DFT results

| Formula | Space group | Functional | net spin moment [μB/atom] |
|---|---|---|---|
| CsCuCdTe2 | Cmme | r2SCAN+rVV10 | 0.00 |
| BeSe | R3m | HSEsol | 0.00 |
| BaMg(SO4)2 | P-3m1 | r²SCAN | 0.00 |
| Zr3AlO | Pm-3m | GGA-PBEsol | 0.00 |
| K2Cd3Cl8 | R-3m | r2SCAN+rVV10 | 0.00 |
| CsCoMnO4 | R3 | r2SCAN+U | 0.00 |
| RhOF | Pmn21 | r²SCAN | 0.00 |
| CsRb2As | Fm-3m | r²SCAN | 0.00 |